Simulation summary

We ran r²SCAN on HSE06 geometries on a germanium–magnesium defect pair (Ge(Al)–Mg(Al)) in wurtzite aluminium nitride (#186) (charge +1, spin 1/2, about Cs symmetry, nucleus: N with 4 Al at 1.88 to 1.90 Å, 2.9 Å from the atom with the most spin) and found that its quadrupole coupling eQVzz/h of ¹⁴N is 0.40 MHz and its net spin on the atom (in its Voronoi cell) is 0.064 electrons.